Simulation summary

Within r2SCAN on HSE06 geometries, molybdenum in an interstitial position in wurtzite gallium(III) nitride (No. 186) (charge +1, spin 1/2, about C3v symmetry, nucleus: N with 4 Ga at 1.92 to 2.20 Å and 1 Mo at 2.25 Å, 2.25 Å from the atom with the most spin, mean of 3 alike) (remark: in a test radical the isotropic part was over 25% off the all-electron value) is found to have an isotropic part of the nitrogen-14 hyperfine tensor of 3.92 MHz and a dipolar hyperfine coupling T of ¹⁴N (A∥ = A_iso + 2T) of 2.25 MHz.